Crystal & Symmetry & Method & Remark & Result & observed \\
\hline
orthorhombic Sr2Ge & Pnma & r2SCAN+rVV10, averaged at 300 K & - & average hole effective mass 0.621 mₑ & - \\
Hg2Te2SO8 & C2/c & HSE06 & - & calculated electronic band gap 4.2 eV & - \\
Au1 Na1 Te2 & No. 127 & r2SCAN+rVV10 & - & heat of formation -0.4 eV per atom & - \\
Li2TlCu2Te3 & P-4m2 & r²SCAN & - & heat of formation -0.5 eV per atom & - \\
NH$_4$Br (ammonium bromide) & No. 215 & r2SCAN+D4 & - & heat of formation -0.6 eV per atom & NH4Br (solid, Pm-3m): formation enthalpy = -270.3 kJ/mol (298 K) \\
Ba1 Pb1 Sn2 & No. 166 & r2SCAN, for the best-conducting or the mean polarisation & - & energy ħω_pl of the lowest plasma resonance (highest-conductivity or mean polarisation) 11.71 eV & - \\
BaHfCl6 & P-31c & HSE06 & - & calculated electronic band gap 5.6 eV & - \\
N3 Ti4 & No. 221 & r²SCAN & - & density 5.17 g/cm³; energy above the convex hull of competing phases 108 meV/atom; cohesive energy per atom 6.39 eV per atom; electronic DOS g(E$_F$) 0.61 per eV per atom & - \\
Y3CI4 & C2/m & r2SCAN+rVV10 & - & magnetic moment per atom 0.0 μ_B/atom & - \\
Li1 Rh1 Ru2 & No. 156 & r²SCAN & the magnetic order is undecided & highest magnetic moment on any atom 0.35 μ_B; saturation magnetisation μ_0M_s 0.03 T; absolute value of the spin polarization at E$_F$ 7 %; energy change from FM to the most stable non-FM ordering -0.1 meV per magnetic atom & - \\
In5 S6 Tl1 & No. 11 & r2SCAN+rVV10 & - & volume 25 Å³ per atom & - \\
Ba1 H7 Ir2 & No. 65 & PBEsol & - & density 9.41 g/cm³; electronic DOS g(E$_F$) 0.08 per eV per atom & - \\
NaPtB & P-6m2 & r2SCAN, from the optical spectrum & - & free-carrier plasma frequency ω$_p$ 6.88 eV & - \\
Cs1 Pd1 Sb2 Tl1 & No. 63 & HSE06 & - & calculated electronic band gap 0.6 eV & - \\
KPN2 & I-42d & HSE06 & - & calculated E$_g$ (direct) 5.27 eV & - \\
CaPd & Pm-3m & PET-OMAD, Reuss's bound at 300 K, on a structure that the potential relaxed and DFT didn't & - & MLFF Reuss bound on the bulk modulus at T = 300 K 56.1 GPa & - \\
orthorhombic osmium diboride & No. 59 & r²SCAN & - & heat of formation -0.2 eV per atom & - \\
Ba1 Co1 H6 Li1 & No. 8 & r²SCAN & - & magnetic moment per atom 0.0 μ_B/atom & - \\
As4 Ca3 Ga2 & No. 15 & r2SCAN+rVV10 & - & volume 24 Å³ per atom & - \\
Cd1 H2 La2 & No. 139 & rev-vdW-DF2 & - & density 6.25 g/cm³; energy above the convex hull of competing phases 7 meV/atom; electronic DOS g(E$_F$) 0.57 per eV per atom & - \\
ThB$_2$ (thorium diboride) & No. 191 & PBEsol & - & heat of formation -0.5 eV per atom & - \\
Cs2 I6 Pd1 & No. 139 & r2SCAN+rVV10 & - & conduction-band effective mass 0.19 mₑ & - \\
Sr3Ga2N4 & C2/c & G0W0 with spin-orbit coupling & - & calculated electronic band gap 3.0 eV & - \\
ScAlO$_3$ (scandium aluminate) & No. 161 & r²SCAN & - & optical dielectric constant 3.90; lowest optical phonon frequency at Γ 242 1/cm; maximum phonon frequency ω$_{max}$ at Γ (with NAC) 803 1/cm & - \\
LaCoBeSi2 & I4mm & r²SCAN & - & heat of formation -0.4 eV per atom & - \\
Na1 Se2 Y1 & No. 166 & HSE06 & - & calculated E$_g$ (direct) 3.73 eV & - \\
Cd1 N2 Si1 & No. 122 & r²SCAN & - & electronic dielectric permittivity ε$_{el}$ (r2SCAN meta-GGA) 5.33 & - \\
D022 hafnium trialuminide & No. 139 & r²SCAN & - & density 6.33 g/cm³; energy above the convex hull of competing phases 14 meV/atom; cohesive energy per atom 4.71 eV per atom; electronic DOS g(E$_F$) 0.29 per eV per atom & - \\
Ag3 Au1 Se2 & No. 67 & a calculation of effective masses (r2SCAN on HSE06's structure, without spin-orbit coupling) & - & hole effective mass in the lightest direction 0.21 mₑ; effective hole mass m$_h$* along the direction of largest mass 1.26 mₑ; VB1–VB2 splitting at the VBM 0.40 eV; minimum interband spacing to the next-higher band over near-edge electron states 0.44 eV; minimum splitting between the top two valence bands near the VBM 0.32 eV; average effective mass of the heavier carrier (r2SCAN) 0.43 mₑ & - \\
B2 Be1 Se4 & No. 7 & r²SCAN & - & magnetic moment per atom 0.0 μ_B/atom & - \\
C4 Lu2 Nb1 Ti1 & No. 10 & a learned potential, at 300 K with vibrations, on a structure that the potential relaxed and DFT didn't & - & volume at 300 K from a machine-learned potential including vibrational effects 12.42 Å³ per atom & - \\
Au2 Hf1 Zn1 & No. 225 & r²SCAN & - & heat of formation -0.5 eV per atom & - \\